{"formula": "otherwise bromine-terminated Si(001) 2x1 surface", "case": "reaction SiH3CH3(g) → SiH2CH3* + H* (dissociative adsorption) at the two atoms of one dimer (bare Si and bare Si), surface cell area 2.36 nm²", "xc": "transition-state theory on HSE06-D3(BJ)//r²SCAN+rVV10", "remark": "r2SCAN+rVV10 missed its lab check on barriers", "log10 of the rate coefficient in s⁻¹ for crossing the barrier out of the adsorbed state at 1000 °C": 11.5}